{"formula": "orthorhombic Ti2NbMo3", "sg": "Amm2", "case": "(010) slab, 8.7 Å thick film", "xc": "PBEsol", "surface energy [J m⁻²]": 2.59}
{"formula": "orthorhombic In2BiTe", "sg": "Cmcm", "case": "(110) slab, 9.1 Å thick film", "xc": "r2SCAN", "surface energy [J m⁻²]": 0.24}
{"formula": "trigonal ordered AlAs0.25Sb0.75", "sg": "P3m1", "case": "(11-20) slab, 10.6 Å thick film", "xc": "MACE-MPA-0 (machine-learned potential)", "surface energy [J m⁻²]": 0.45}
{"formula": "tetragonal CaAg2SnS4", "sg": "I-42m", "case": "(100) slab, 9.2 Å thick film", "xc": "PBEsol", "surface energy [J m⁻²]": 0.66}
{"formula": "AuCu3-type UPb3", "sg": "Pm-3m", "case": "(111) slab, 10.9 Å thick film", "xc": "r2SCAN", "remark": "not the ground state; doubtful: the cells may be in different spin or electronic states, so their differences needn't come from the stated change", "surface energy [J m⁻²]": 0.17}
{"formula": "NaAcPo2", "sg": "R-3m", "case": "(11-20) surface, 4.8 Å film", "xc": "HSE06", "surface energy [J m⁻²]": 0.40}
{"formula": "orthorhombic LaFe2AlO6", "sg": "Imm2", "case": "(100) slab, 11.1 Å thick film", "xc": "HSE03", "remark": "doubtful: it includes the strain energy of another functional's geometry", "surface energy [J m⁻²]": 1.05}
{"formula": "tetragonal MgAc2O4", "sg": "I4/mmm", "case": "(100) slab, 5.9 Å thick film", "xc": "SOGGA", "remark": "doubtful: it includes the strain energy of another functional's geometry", "surface energy [J m⁻²]": 1.33}
{"formula": "Fe5Ni7", "sg": "C2/m", "case": "(100) surface, 5.3 Å film", "xc": "WC", "remark": "doubtful: it includes the strain energy of another functional's geometry", "surface energy [J m⁻²]": 2.94}
{"formula": "BaCaAsF", "sg": "P4/nmm", "case": "(100) surface, 9.4 Å film", "xc": "r2SCAN", "surface energy [J m⁻²]": 0.61}
{"formula": "Rh5Pt2", "sg": "I4/mmm", "case": "(100) surface, 6.7 Å film", "xc": "HSE06", "remark": "doubtful: it includes the strain energy of another functional's geometry", "surface energy [J m⁻²]": 2.40}
{"formula": "cubic Li2MgIn", "sg": "Fm-3m", "case": "(110) slab, 14.1 Å thick film", "xc": "rVV10", "remark": "doubtful: it includes the strain energy of another functional's geometry", "surface energy [J m⁻²]": 0.73}
{"formula": "orthorhombic ZnO", "sg": "Pnma", "case": "(001) slab, 10.4 Å thick film", "xc": "r2SCAN+D3(BJ)", "surface energy [J m⁻²]": 0.82}
{"formula": "orthorhombic Sc3Mn2PdGe3", "sg": "Amm2", "case": "(010) slab, 22.5 Å thick film", "xc": "MACE-MPA-0 (machine-learned potential)", "remark": "not the ground state", "surface energy [J m⁻²]": 1.57}
{"formula": "triclinic CsVSSe2", "sg": "P-1", "case": "(010) slab, 6.6 Å thick film", "xc": "LDA", "remark": "doubtful: it includes the strain energy of another functional's geometry", "surface energy [J m⁻²]": 0.30}
{"formula": "orthorhombic NbRuP", "sg": "Pnma", "case": "(010) slab, 7.4 Å thick film", "xc": "HSE06", "remark": "doubtful: it includes the strain energy of another functional's geometry", "surface energy [J m⁻²]": 2.93}
{"formula": "CoFe", "sg": "Pm-3m", "case": "(110) surface, 9.9 Å film", "xc": "EAM (force field)", "surface energy [J m⁻²]": 1.76}
{"formula": "monoclinic Zr3Cu4Al2", "sg": "C2/m", "case": "(110) slab, 7.6 Å thick film", "xc": "LDA", "remark": "doubtful: it includes the strain energy of another functional's geometry", "surface energy [J m⁻²]": 2.00}
{"formula": "orthorhombic Pt5NiGeSi2", "sg": "Amm2", "case": "(010) slab, 17.3 Å thick film", "xc": "r2SCAN+rVV10", "remark": "doubtful: it includes the strain energy of another functional's geometry", "surface energy [J m⁻²]": 1.91}
{"formula": "orthorhombic Zr3SiO", "sg": "Cmcm", "case": "(100) slab, 3.5 Å thick film", "xc": "r2SCAN", "surface energy [J m⁻²]": 1.81}
{"formula": "monoclinic YSc2Te4", "sg": "C2/m", "case": "(001) slab, 19.2 Å thick film", "xc": "SevenNet-l3i5 (machine-learned potential)", "surface energy [J m⁻²]": 0.84}
{"formula": "monoclinic Bi2Te2Se", "sg": "P2_1/m", "case": "(010) slab, 10.8 Å thick film", "xc": "TM", "remark": "doubtful: it includes the strain energy of another functional's geometry", "surface energy [J m⁻²]": 0.36}
{"formula": "CdZn4O5", "sg": "I-4", "case": "(100) surface, 11.0 Å film", "xc": "HSE03", "remark": "doubtful: it includes the strain energy of another functional's geometry", "surface energy [J m⁻²]": 1.45}
{"formula": "tetragonal SrAgTeF", "sg": "P4/nmm", "case": "(100) slab, 10.7 Å thick film", "xc": "r2SCAN", "surface energy [J m⁻²]": 0.59}
{"formula": "hexagonal Sc3CoIn", "sg": "P6_3/mmc", "case": "(10-10) slab, 11.8 Å thick film", "xc": "r2SCAN", "surface energy [J m⁻²]": 1.00}
{"formula": "tetragonal CoAu8", "sg": "I4/mmm", "case": "(100) slab, 8.7 Å thick film", "xc": "r2SCAN", "remark": "not the ground state; doubtful: the reference from which the result counts may be unsound", "surface energy [J m⁻²]": 1.02}
{"formula": "tetragonal MoCo8", "sg": "I4/mmm", "case": "(001) slab, 5.2 Å thick film", "xc": "BEEF-vdW", "remark": "doubtful: it includes the strain energy of another functional's geometry", "surface energy [J m⁻²]": 2.64}
{"formula": "monoclinic Sc2Ga3AlN6", "sg": "C2/m", "case": "(100) slab, 4.5 Å thick film", "xc": "HSE06", "surface energy [J m⁻²]": 2.48}
{"formula": "perovskite SrIrO3", "case": "(100) slab, 11.2 Å thick film", "xc": "r2SCAN", "remark": "doubtful: the cells may differ in a second way, such as a distortion that only some of them made, so their differences needn't come from the stated change", "surface energy [J m⁻²]": 1.34}
{"formula": "monoclinic IrPtGe2", "sg": "P2_1/m", "case": "(010) slab, 3.7 Å thick film", "xc": "WC", "remark": "doubtful: it includes the strain energy of another functional's geometry", "surface energy [J m⁻²]": 1.24}
{"formula": "orthorhombic Ca2Zn3Ge", "sg": "Pmc2_1", "case": "(110) slab, 7.6 Å thick film", "xc": "LDA", "remark": "doubtful: it includes the strain energy of another functional's geometry", "surface energy [J m⁻²]": 1.55}
{"formula": "hexagonal CmCl3", "sg": "P6_3/m", "case": "(10-10) slab, 12.7 Å thick film", "xc": "HSE06", "remark": "doubtful: it includes the strain energy of another functional's geometry", "surface energy [J m⁻²]": 0.08}